Computed values

We ran harmonic transition-state theory on optB88-vdW//rev-vdW-DF2 on the reaction Rh(CH2CHCHCH2)(Cp)* → Rh(CH2CHCCH2)(Cp)* + H* on Rh(111) precovered with 10.2 O per nm² (1.57 nm² cell) (remark: the same calculation in rev-vdW-DF2 missed its lab check on clean surfaces' barriers; an adsorbate's ring lies on the surface, and has nearly left its metal; may be too fast, as any rise to the separated fragments isn't counted) and found that its log₁₀ of the forward rate constant kf (s⁻¹) at 200 °C is 3.6, its log₁₀ of the forward rate constant kf (s⁻¹) at 300 °C is 5.5 and its log₁₀ of the forward rate constant kf (s⁻¹) at 400 °C is 6.9.

We ran B3LYP-D4/C-PCM on TS1 for In–N cleavage by H3PO4 in the InN cluster model In(OH)F(H2O)-NHIn(OH)2(H2O) in aqueous solution (3 further explicit waters, etchant at 1 mol/L, a path on which the metal first binds the new group; at this point: In-O forms) and found that its In-N bond distance (bond to the leaving group) is 2.168 Å, its magnitude of the imaginary vibrational frequency is 83 cm⁻¹, its bond-forming In–O distance is 2.865 Å and its ∠(forming bond, bond to LG) is 76 degrees.

When an O vacancy near an interface of the Hf0.5Zr0.5O2/SiO2/Si(001) stack (1.3 Å into the amorphous SiO2 from interface 4, the lower (001) face of Si against SiO2, at a site bonded to 2 Si) is calculated with HISS (remark: one site in one model; the same calculation in HSE06 missed its lab check), the defect effective U parameter centered on charge state +1 is -0.98 eV.

When substitutional manganese on the gallium site neighboring a lithium interstitial defect in GaN (charge +1, spin 2, about C1 symmetry, nucleus: Li with 3 N at 1.93 to 1.97 Å, 5 Ga at 2.33 to 2.44 Å and 1 Mn at 2.35 Å, part of the defect, 2.35 Å from the atom with the most spin) is calculated with DD-PBE0 on HSE06 geometries, the isotropic HFCC of ⁷Li is 1.46 MHz, the ⁷Li dipolar hyperfine coupling T (A∥ = a_iso + 2T) is 2.33 MHz, the CQ(⁷Li) is -0.17 MHz and the atomic spin population (Voronoi partitioning) is 0.024 electrons.

When an H atom (of a hydroxyl; nearest O at 1.007 and 1.60 Å; its O has Zn at 1.98 Å (which has 4 O), Zn at 2.00 Å (4 O), In at 2.20 Å (5 O)) at interstitial H (charge +1; as a hydroxyl; nearest metals Zn at 2.4 Å, Zn at 2.4 Å, In at 2.6 Å, Ga at 2.7 Å and In at 2.9 Å) in amorphous indium gallium zinc oxide with an atomic ratio of In:Ga:Zn = 5:1:6 is calculated with r2SCAN (remark: such values missed their lab check, which had only other elements; a learned potential made the glass), the quadrupolar coupling C_Q(²H) is 0.175 MHz and the quadrupolar asymmetry parameter ηQ is 0.05.

When an ordered monolayer of the carboxylic acid C19H38O2 (R-COOH → RCOO* + ½ H2, R = octadecyl) on pristine (0001) facet of Co is calculated with r2SCAN+rVV10 on rev-vdW-DF2 geometries (remark: this kind of calculation missed its lab check), the packing density with the lowest energy per molecule among 3.81, 4.76 and 5.44 is 5.44 molecules/nm².

When interstitial O beneath the Ni-terminated (100) surface of δ-Ni2Si (axes b < a < c, 1.9 O atoms/nm², most stable site 2.15 to 4.3 Å deep) is calculated with RPBE on rescaled rev-vdW-DF2 geometries (remark: the same calculation in rev-vdW-DF2 missed its lab check on pure metals; the clean slab may be magnetic), the O incorporation energy referenced to gaseous H2O minus H2 (negative means exothermic) is 2.84 eV.

When the Ta-O pair (Ta on Ru's site and interstitial O) in Ru (space group P63/mmc) (96-site supercell, 2.76 Å apart, sharing 3 host neighbours, O beside 4 Ru) is calculated with r2SCAN, the V_rel(pair) − ΣV_rel(isolated defects) is -0.2 Å³, the greatest distance moved by a host atom is 0.35 Å, the net Bader charge of tantalum is 1.35 e, the shortest Ta-Ru interatomic distance is 2.66 Å, the displacement of Ta from the ideal lattice site is 0.03 Å and the net Bader charge of oxygen is -0.97 e.

When nonpolar layered hexagonal AlN in which the layers are held flat, magnesium substitutes for 12.5% of the cations and 4.17% of the nitrogen sites are left empty to compensate (stress-free, one quasi-random Al42Mg6N46 cell) is calculated with PBEsol (remark: the same calculation in HSE06 missed its lab check), the computed energy gap (counting any defect levels) is 0.19 eV.

We ran r2SCAN+rVV10 on the reaction Si-H + HBr → Si-Br + H2 of one molecule with one Si-H bond in silicon-rich hydrogenated amorphous silicon nitride (SiN:H) with 13% H (modelled as Si52N56H16) (at one 1.48 Å bond picked for a low transition state, with the attacked Si bonded to 1 H and 3 N, and the leaving H to 1 Si) (remark: this method missed its lab check on reaction energies; the glass is a bond-switching model) and found that its ΔG of reaction with the byproduct outgassed at 25 °C, 1 bar per gas is -0.63 eV, its ΔG of reaction with the byproduct outgassed at 400 °C, 1 bar per gas is -0.53 eV and its ΔG of reaction with the byproduct outgassed at 900 °C, 1 bar per gas is -0.44 eV.

When the reaction Si-O + NH3 → Si-NH2 + H-O of one molecule with one Si-O bond in TiSi2O6 (amorphous) (at one 1.61 Å bond picked for a low product, with the attacked Si bonded to 4 O, and the leaving O to 1 Si and 1 Ti at an angle of 159° to the bond) is calculated with r2SCAN+rVV10 (remark: barely checked against measurements; a learned potential made the glass; other bonds change too; probably about 0.2 eV too low, to judge by coupled cluster on molecules; the search is unsure in glasses with a metal; the highest of 3 saddles; includes a lasting rearrangement of the glass), the TS energy (relative to the isolated molecule and bare glass) is 0.00 eV.

We ran PBEsol on the band of the antisymmetric C-H stretch of CH3 bonded to Si (6 modes per cell) at the reacting site after the step SiMe3(NMe2) → SiMe3* + NMe2* on pristine Au(111) slab (1.2 nm² cell) (remark: such values missed their lab check in r2SCAN+rVV10; the real surface's full reconstruction is left out; the product may have lower forms) and found that its intensity-weighted band center in the harmonic approximation is 3019 cm⁻¹.

We ran r2SCAN on an In atom (bonded to 6 O at 2.04 to 2.35 Å) in amorphous indium gallium zinc oxide with an atomic ratio of In:Ga:Zn = 10:1:1 (defect-free, quenched sample 6) (remark: such values missed their lab check, which had only other elements; a learned potential made the glass; the sign means little, as η is near 1) and found that its ¹¹⁵In quadrupolar coupling constant C_Q is 267 MHz and its quadrupolar asymmetry parameter ηQ is 0.90.

When an O atom (bonded to 1 In and 2 Ga at 1.80 to 2.08 Å) in amorphous oxide of In and Ga in the atomic ratio 1:5 (defect-free, quenched sample 5) is calculated with r2SCAN (remark: such values missed their lab check; a learned potential made the glass), the ¹⁷O NMR quadrupolar coupling parameter C_Q is 5.36 MHz and the quadrupolar asymmetry parameter ηQ is 0.07.

When substitutional osmium on the magnesium site in MgO (charge 0) is calculated with r2SCAN, the mean QTAIM charge q(O) of 6 atoms 2.2 Å from the centre of the defect is -1.54 e and the mean QTAIM charge q(Mg) of 9 atoms 3.0 Å from the centre of the defect is 1.67 e.

When substitutional zinc on the gallium site in monoclinic Ga2O3 (on the Ga site with 4 O neighbours at a mean 1.84 Å, net spin 2 μB at charge +1 and 1 μB at charge 0, in a metastable form at charge 0) is calculated with DD-r2SCAN (remark: such values missed their lab check), the vertical PL energy, conduction band electron captured by the defect at q = +1 is 2.67 eV and the vertical photoionization energy for electron emission from charge state 0 is 5.30 eV.

We ran PBE0-D3(BJ)//ωB97X-D3(BJ) on gaseous PtF5I (remark: the singlet is spin-contaminated, so the true gap may be twice this; strong spin-orbit coupling is left out) and found that its singlet–triplet energy difference (singlet minus triplet) is 1.9 kJ/mol.

We ran RPBE//rev-vdW-DF2 on SiH2I2(ad) → SiHI2(ad) + H(ad) on Co/Si-terminated CoSi(100) precovered with PF3 at 4.3 × 10¹⁴ cm⁻² (1.17 nm² cell) (remark: not checked against measurements) and found that its reaction energy with each species adsorbed separately is 0.79 eV.

When monoclinic (P21/c) HfO2 with Al on 12.5% of the cation sites and compensating vacancies on 3.12% of the O sites (clamped to the polar phase's (111) plane at 0% biaxial strain, in its own lowest orientation, one quasi-random Hf28Al4O62 cell) is calculated with PBEsol (remark: not checked against measurements; a more distorted form of the stress-free polar phase is lower), the total energy difference with respect to the Pca2_1 ferroelectric film is -21.3 meV per formula unit.

When an O atom (neighbours Ga at 1.96 Å (which has 5 O), Zn at 2.09 Å (6 O), In at 2.19 Å (6 O), In at 2.23 Å (6 O)) in non-crystalline InGaZnO4 formed by cooling at 270 kelvin per picosecond (defect-free, quenched sample 7, 1 eV broadening, energy scale calibrated to ZnO's measured peak) is calculated with r2SCAN with a full core hole (remark: not checked against measurements; a learned potential made the glass), the σ_peak (O K-edge absorption, 1st of 4 peaks) is 0.95 Mb, the cross section at the 2nd of 4 maxima in the O K-edge NEXAFS is 0.99 Mb, the O K-edge XAS peak height (absolute cross section, 3rd of 4 peaks) is 0.70 Mb and the σ_peak (O K-edge, peak 4 of 4) is 0.31 Mb.

When the reaction SiCl3N(C(CH3)(NCH(CH3)2))(CH(CH3)2)* → SiCl2N(C(CH3)(NCH(CH3)2))(CH(CH3)2)* + Cl* on Co/Si-terminated CoSi2(110) is calculated with optB88-vdW//rev-vdW-DF2 (remark: the same calculation in rev-vdW-DF2 missed its lab check; a lower, chelated state may have been missed), the Ea from the adsorbed reactant is 0.71 eV.

When substitutional zirconium on the silicon site neighboring the silicon vacancy in alpha-quartz SiO2 (net spin 0 μB at charge -2 and 1 μB at charge -3, in a metastable form at charge -2) is calculated with r2SCAN (remark: it has rearranged away from the named sites; the same atoms are lower as another defect; a lower electronic state was found; one charge is never the lowest (negative U); an unsure charge correction; one vibration describes it poorly; such barriers missed their lab check, and real ones can be far lower), the Eb,n (classical, CC diagram, q = -2 before capture) is 0.09 eV.

When the reaction Si-CH3 + HBr → Si-Br + CH4 of one molecule with one Si-CH3 bond in carbon-doped oxide (SiCOH) with one CH3 for every three Si (amorphous Si30C10O55H30 model) (at one 1.83 Å bond picked as typical, with the attacked Si bonded to 3 O and 1 C, and the leaving C to 3 H and 1 Si at angles of 110°, 110° and 112° to the bond) is calculated with r2SCAN+rVV10 (remark: this method missed its lab check on reaction energies; the glass is a bond-switching model), the E(reacted glass) + E(gas-phase by-product) − E(pristine glass) − E(gas-phase reactant) is -0.93 eV.

We ran r2SCAN on Ni substituting for Ru at the Σ7 (321)[-111] symmetric tilt grain boundary in CsCl-type RuAl (substituting on the most open Ru site, one solute atom per 1.00 nm²) (remark: not checked against measurements) and found that its E_seg vs. substitutional solute in bulk RuAl (E_seg < 0: segregation favored) is 0.55 eV.